Simulation summary

We ran DFT-r2SCAN on a neutral Sb vacancy (8-fold site) in RbMg4Sb3 in P4/mmm (32-atom cell) and found that its total spin moment per cell is 1 Bohr magnetons and its largest atomic spin magnetic moment is 0.040 Bohr magnetons.
We ran PBEsol+SOC on a neutral Na vacancy defect in beta2-UNa2F6 (27-atom cell) (remark: doubtful: the moment doesn't fit the electron count, so bands are partly filled on this k-mesh) and found that its total spin moment per cell is 3.847 Bohr magnetons, its largest atomic spin magnetic moment is 1.270 Bohr magnetons and its maximum absolute m_orb over all atomic sites is 2.173 Bohr magnetons.
When a Hf-on-In substitution (site 2 of 2) in rhombohedral Al2In2BAs5 in R3m, rhombohedral (1 in 8) is calculated with DFT-PBEsol (remark: doubtful), the total spin moment per cell is 0.273 Bohr magnetons and the largest atomic spin magnetic moment is 0.097 Bohr magnetons.
When Sn substituting for As in GaAl3P2As2 in Amm2 (1 in 8) is calculated with DFT-PBEsol (remark: doubtful), the total spin moment per cell is 0.202 Bohr magnetons and the largest atomic spin magnetic moment is 0.040 Bohr magnetons.
We ran DFT-r2SCAN on neutral O at an interstitial site in trigonal TlGeVCl6 in P312, trigonal (27-atom cell) and found that its total spin moment per cell is 4 Bohr magnetons and its largest atomic spin magnetic moment is 1.641 Bohr magnetons.
We ran DFT-r2SCAN on an As-on-O substitution (site 3 of 4) in mullite-type Al4Bi2O9 (1 in 18) and found that its total spin moment per cell is 1 Bohr magnetons and its largest atomic spin magnetic moment is 0.429 Bohr magnetons.
When a neutral Sb vacancy defect in orthorhombic In4P3Sb in Pmm2, orthorhombic (32-atom cell) is calculated with r²SCAN+D3(BJ)-ATM, the total spin moment per cell is 0.994 Bohr magnetons.
We ran DFT-PBEsol on a neutral Mg vacancy defect in monoclinic AlGa3Mg2O8 in C2/m, monoclinic (28-atom cell) and found that its total spin moment per cell is 2 Bohr magnetons and its largest atomic spin magnetic moment is 0.343 Bohr magnetons.
When a neutral Cd vacancy defect in monoclinic Zn2CdO3 in Cc, monoclinic (36-atom cell) is calculated with r²SCAN+rVV10, the total spin moment per cell is 1.919 Bohr magnetons and the largest atomic spin magnetic moment is 0.267 Bohr magnetons.
We ran mBEEF on a Cl-on-Mg substitution in tetragonal MgC2 in P4_2/mnm, tetragonal (1 in 16) and found that its total spin moment per cell is 1 Bohr magnetons and its largest atomic spin magnetic moment is 0.310 Bohr magnetons.
When a neutral Sn vacancy in MgSc2SnN4 in Pmm2 (32-atom cell) is calculated with r²SCAN+D3(BJ)-ATM (remark: doubtful: the moment doesn't fit the electron count, so bands are partly filled on this k-mesh), the total spin moment per cell is 3.842 Bohr magnetons and the largest atomic spin magnetic moment is 1.104 Bohr magnetons.
We ran DFT-r2SCAN on a Cu-on-Hg substitution in rhombohedral HgCdS2 in R3m, rhombohedral (1 in 7) (remark: doubtful: the moment doesn't fit the electron count, so bands are partly filled on this k-mesh) and found that its total spin moment per cell is 0.778 Bohr magnetons and its largest atomic spin magnetic moment is 0.263 Bohr magnetons.
When an Ir-on-Si substitution in stishovite (SiO2) (1 in 16) is calculated with DFT-r2SCAN, the total spin moment per cell is 1 Bohr magnetons and the largest atomic spin magnetic moment is 0.517 Bohr magnetons.
When Pt substituting for Ag in AgC4N3 in Ima2 (1 in 6) is calculated with r²SCAN+D3(BJ), the total spin moment per cell is 1 Bohr magnetons and the largest atomic spin magnetic moment is 0.392 Bohr magnetons.
We ran DFT-HSE06 on Si substituting for N (site 3 of 7) in Y3Sc4N7 in Imm2 (1 in 14) (remark: doubtful) and found that its total spin moment per cell is 0.500 Bohr magnetons and its largest atomic spin magnetic moment is 0.122 Bohr magnetons.
We ran PBEsol+SOC on Mn substituting for Si (site 2 of 5) in 15R-SiC in R3m (1 in 20) and found that its total spin moment per cell is 3.003 Bohr magnetons, its largest atomic spin magnetic moment is 2.732 Bohr magnetons and its maximum absolute m_orb over all atomic sites is 0.001 Bohr magnetons.